Calculated properties

| formula | symmetry | case | theory | remark | result | experimental value |
|---|---|---|---|---|---|---|
| W₂NiP₃ (100) surface | C2/m | 6.1 Å thick film | rev-vdW-DF2 | - | vacuum work function 4.79 eV | - |
| SrFeB | P4/nmm | Ca_Sr, 1 out of 8 | r2SCAN meta-GGA | - | average DOS within approximately ±0.4 eV of the Fermi level 0.548 states/eV per atom; spin polarisation in the vicinity of the Fermi level -35.10 %; net μ_spin per cell 7.993 μ_B; largest single-site spin moment (m_max) 1.042 μ_B | - |
| YCu₄Al₂ (101) surface | I4/mmm | 11.9 Å thick film | HISS | - | average DOS within approximately ±0.2 eV of the Fermi level 0.255 states/eV per atom | - |
| Hf₅In | P4/mmm | - | r2SCAN+SOC | - | average DOS within approximately ±0.2 eV of the Fermi level 1.023 states/eV per atom | - |
| Ti5Ru4Ga | P4/mmm | Sn substituting for Ga, 1 in 4 | r2SCAN+SOC | - | average DOS within approximately ±0.4 eV of the Fermi level 0.606 states/eV per atom | - |
| Ga₅AlNP₅ | Pm | neutral P_Ga (site 4 of 5), 24-atom simulation cell | RS-DDH | doubtful: the step to a band edge, which was taken from another method's bands, may not hold here | calculated occupied-unoccupied gap 0.422 eV | - |
| Ni₂CuIn₂ | - | thin film exposing the (112̄0) face, ~8 Å thick, indexed on the ordered crystal's axes, outermost In replaced by Ag | DFT (PBEsol) | - | vacuum work function 4.49 eV | - |
| AlB₄P₃As₂ | R3m | neutral Al_B (site 4 of 4), 70-site supercell, all Δμ = 0 relative to the elemental phases | MACE-MPA-0 (machine-learned potential) | - | energy of formation 0.09 eV | - |
| PdZn₅ | P6̄2m | - | DFT (PBEsol) | - | bulk modulus K 120 GPa | - |
| Rb4Zn2PbSn | Amm2 | neutral Sn-on-Pb antisite, 32-atom cell | DFT-LDA | - | calculated maximum gap around the Fermi energy 0.237 eV; calculated occupied-unoccupied gap 0.237 eV | - |
| EuZnSbF (101) surface | P4/nmm | 7.7 Å thick film | HSE06 hybrid DFT | doubtful: it includes the strain energy of another functional's geometry | surface formation energy 0.50 J/m² | - |
| ordered Sb₂Se₁.₅Te₁.₅ (001) surface | Immm | 10.8 Å thick film | HSEsol | doubtful: it includes the strain energy of another functional's geometry | surface formation energy 0.15 J/m² | - |
| In₂Sn₇ (0001) surface | P3̄1m | 8.6 Å thick film | r2SCAN meta-GGA | - | surface formation energy 0.28 J/m² | - |
| RbMgAuTe₂ | C2/m | neutral v_Rb, 30-site supercell, all Δμ = 0 relative to the elemental phases | DFT (PBEsol) | - | energy of formation 2.69 eV | - |
| Mg₂YPd₅ | I4/mmm | Cd_Mg, 1 out of 8 | DFT (PBEsol) | - | substitutional energy 0.54 eV | - |
| ilmenite CdSnO3 | R-3 | - | SCAN | - | calculated maximum gap around the Fermi energy 1.673 eV; calculated occupied-unoccupied gap 1.673 eV | band gap 3.07 eV (ilmenite) |